According to PET-OMat-S (machine-learned potential), Sc₂CoAs in Amm2 (remark: without LO-TO splitting) has a maximum zone-center phonon frequency (no LO-TO splitting) of 253 1/cm.